First-principles data

KAgBr2 [P4/nmm]; mBEEF; atomic volume: 34.1 A^3/atom
Sn3Pb5O12 [P1], +1% biaxial strain in the (001) plane; r²SCAN; atomic volume: 15.1 A^3/atom